Calculated properties

[r2SCAN] TaGe2 (P4/nmm): density of states at the Fermi level = 0.34 per eV per atom
[r2SCAN shifted to the HSE06 gap] ZnPdF5 (C2/c, monoclinic): long-wavelength index of refraction = 1.91, high-frequency dielectric constant ε_∞ = 3.66, refractive index n (λ = 589 nm) = 2.13, long-wavelength Δn = 0.588, Δn(589 nm) = 1.009, threshold energy for direct absorption of 1 per micrometer = 3.01 eV
[r2SCAN+rVV10] Ca3HgI8 (R-3m, rhombohedral): formation enthalpy = -1.45 eV per atom
[r2SCAN+rVV10] SnSbP (Cm, monoclinic): average QTAIM charge of Sn = 0.46 e, average QTAIM charge of Sb = 0.06 e, average QTAIM charge of P = -0.51 e